Q: What does r2SCAN meta-GGA give for InAlZn2N2O2 [Pc]?
A: The volume is 12.4 A^3/atom.

Task: estimate the PET-OMAD-S (machine-learned potential) result for Ga5N2As2Sb [Cm].
Answer: volume 18.2 A^3/atom